Computed values

CoSi (space group P213), stoichiometric crystal by r²SCAN + transition-state theory with r²SCAN vibrations (remark: this method missed its lab check on diffusion in compounds; a lower path may exist) => E_a of the net-transport (non-tracer) diffusivity of Co at 300 °C 3.38 eV, log10 D_Co (cm²/s) at 100 °C, net transport, not tracer -46.6, log10 D_Co (cm²/s) at 300 °C, net transport, not tracer -30.7, log10 D_Co (cm²/s) at 400 °C, net transport, not tracer -26.3, diffusion prefactor D_0 for net transport of cobalt, not tracer 0.09 cm²/s, ΔV* for Co diffusion (net transport, not tracer) 2.02 atomic volumes